{"compound": "Ge in place of one Ti atom 1.0 Å below the Si-terminated C49-TiSi2(021) surface", "system": "axes a < c < b, Ge relaxes off the site", "method": "rev-vdW-DF2", "remark": "the real surface would probably be partly covered by its own adatoms; metastable, as the impurity lies lower away from the site", "Ge height above the topmost atoms of the clean surface [Å]": 0.79, "shift of Ge from its lattice site [Å]": 1.84, "Ge–Si NN distance [Å]": 2.54, "atoms-in-molecules (AIM) charge of germanium [e]": 0.15, "maximum host-atom displacement [Å]": 0.25}